DFT results

Within DFT-r2SCAN, Mg substituting for Si at the C core of the Lomer edge dislocation in SiC in F-43m, cubic (Burgers vector 1/2⟨110⟩, line along ⟨110⟩, glide plane (001), core structure: 5/7 ring, one defect per 12.3 Å of line) (remark: the crystal between the cell's cores is strongly sheared) is found to have a distance from Mg to its nearest atom (in the bulk, charge -1) of 2.06 Å, a Löwdin charge of Mg (in the bulk, charge -1) of 1.55 e and a Hirshfeld moment of Mg (in the bulk, charge -1) of 0.06 μB.